According to PBE, Li2GeWO6 [R-3] (+3.6% biaxial strain in the (10-10) plane, other dimensions held) has an elastic strain energy of 28.18 meV atom⁻¹ and an average in-plane stress (σ_xx + σ_yy)/2 (tensile > 0) of 12.51 GPa. At the PBE level, Hf₃VCN₃ [Amm2, orthorhombic] shows a magnetization M of 0.12 μB per atom. At the SevenNet-0 (machine-learned potential) level, Cd₂TiGeO₆ [R3, rhombohedral] (+1% biaxial strain in the (0001) plane) shows an elastic strain energy of 2.293 meV atom⁻¹ and an average in-plane stress (σ_xx + σ_yy)/2 (tensile > 0) of 3.025 GPa. At the rev-vdW-DF2 level, Ta4WN4Cl4 [P3m1] shows a mean density of states in a window of roughly ±0.4 eV centred on E_F of 0.522 states/eV per atom.